Calculated properties

HfMg6O8 [Fm-3m] was studied in r²SCAN, where its mean electron effective mass equals 0.39 m_e.
LaP4Pd6 [P-6m2] was studied in r²SCAN, where its theoretical band gap equals 0.0 eV.
Within r²SCAN, In3SiSr4 [Pmm2] is found to have a shear modulus of 21.6 GPa, a Young's modulus of 53.0 GPa, a Poisson ratio of 0.23, a density of 4.41 g/cm³, a hydrostatic bulk modulus of 32.5 GPa and a universal anisotropy index of 0.49.
Within r²SCAN+rVV10, C12H16N2O3 [P-1] is found to have a mean Bader basin volume (C) of 9.2 Å³, a mean Bader basin volume (H) of 6.0 Å³, a mean Bader basin volume (O) of 13.8 Å³ and a mean Bader basin volume (N) of 13.3 Å³.